Simulation summary

Calculations on an isolated neutral Cs–Re atom pair (energies in the center-of-mass system, collision at zero impact parameter, lowest state found) with scalar-relativistic LDA (remark: not checked against measurements; lacks spin-orbit coupling, which matters here) yield a distance of closest approach at 1 eV of 2.153 Å, a distance of closest approach at 3 eV of 1.994 Å, a distance of closest approach at 10 eV of 1.783 Å, a distance of closest approach at 30 eV of 1.552 Å and a distance of closest approach at 100 eV of 1.270 Å. With r2SCAN, we obtain for interstitial B at the Frank partial of interstitial type in Si [Fd-3m] (Burgers vector 1/3⟨111⟩, line along ⟨110⟩, fault plane (111), core structure: 5/7 ring, with every atom fourfold, one defect per 15.4 Å of line) a d_NN(B), bulk, q = +1 of 2.02 Å and a Löwdin atomic charge on B in the bulk (q = +1) of -0.68 e. Calculations on the initial uptake of bis(cyclopentadienyl)ruthenium after the inhibitor aniline (100 Pa; a layer with a one-molecule gap in each cell wherever it stays) on bare TiN(100) vs. amorphous SiO2 (4.1 OH nm⁻²) (at 10 Pa precursor) with transition-state theory on optB88-vdW//r²SCAN+rVV10 (no better than guessing on published processes) (remark: r2SCAN+rVV10 missed its lab check on sticking probabilities; first steps on ideal surfaces, not a film's selectivity; one patch of a glass that a learned potential made; the limits are for a further step that takes 1 s or no time; the slab has a lower form; this approach missed its lab check on selectivity; uptake on TiN(100) is rough) yield a lower bound of log10 of the TiN(100)-to-SiO2 uptake-rate ratio at 250 °C of 10.5 and an upper end of the estimated range of log10 of the TiN(100)-to-SiO2 uptake rate ratio at 250 °C of 11.6. Calculations on the reaction O-H* + InMe3 → O-InMe2* + CH4 (first ligand exchange) on hydroxylated anatase TiO2(001), with 4.7 terminal OH per nm² (1.28 nm² cell) with transition-state theory on HSE06-D3(BJ)//r²SCAN+rVV10 (remark: r2SCAN+rVV10 missed its lab check on barriers) yield a log10 of the number of barrier crossings per second per free site from the gas at 1 Torr, 400 °C of 4.2, a log10 k_ads→TS (k in s⁻¹) at 100 °C of 7.9, a log10 k_ads→TS (k in s⁻¹) at 200 °C of 9.0, a log10 k_ads→TS (k in s⁻¹) at 300 °C of 9.7 and a log10 k_ads→TS (k in s⁻¹) at 400 °C of 10.2. With PBE0-D3(BJ), we obtain for the gas-phase reaction Se(OtBu)2 → Se(OH)(OtBu) + Me2C=CH2 (remark: not checked against measurements) a reaction enthalpy ΔH_r at T = 298 K of 76.2 kJ/mol and a reaction entropy at 298 K and 1 bar of 196 J/(mol K). Calculations on monoclinic HfO2, space group P21/c, with La on 12.5% and Nb on 12.5% of cation sites (fully relaxed Hf24La4Nb4O64 supercell, one special quasi-random structure) with r²SCAN+rVV10 yield a one third of the trace of the static dielectric tensor at fixed strain of 21.5, a lowest eigenvalue of the clamped static dielectric tensor of 17.1, an intermediate principal value of the clamped static dielectric tensor of 21.7 and a largest principal static ε_r at constant strain of 25.8. With DD-RSH-CAM, we obtain for As in an interstitial position in zinc-blende InP (remark: a lower state may be missing; the guest may have taken a host atom's site; this method missed its lab check) a trap level E_t − E_v (+/3+) of 0.33 eV, a trap depth E_c − E_t (+/3+) of 1.12 eV, a trap level E_t − E_v (0/+) of 0.94 eV and a trap depth E_c − E_t (0/+) of 0.51 eV. Calculations on a freestanding Hf0.5Zr0.5O2 membrane with (110) faces and 2 cation layers, derived from the tetragonal P42/nmc polymorph (indexed with a = 3.6 Å, b = 3.6 Å, c = 5.2 Å, alternating Hf/Zr planes, unpassivated, symmetry imposed) with r²SCAN+rVV10 (remark: not checked against measurements; keeps its phase only while its symmetry is held) yield a surface stress f_xx (x along the 5.06 Å cell edge, tensile > 0) of 4.67 N/m, a surface stress component perpendicular to the 5.06 Å axis (positive in tension) of 3.85 N/m and an absolute off-diagonal component of the surface stress tensor, with one axis along the 5.06 Å cell edge of 0.01 N/m.